{"formula": "tetragonal LaPtGe2Sn", "sg": "#107", "xc": "r2SCAN+rVV10", "density of states within about 0.2 eV of the Fermi energy [states/eV per atom]": 0.266}
{"formula": "ZrInGa2", "sg": "I-4m2", "xc": "MACE-MPA-0 (machine-learned potential)", "remark": "without LO-TO splitting", "highest-frequency Γ mode without LO–TO splitting [1/cm]": 209}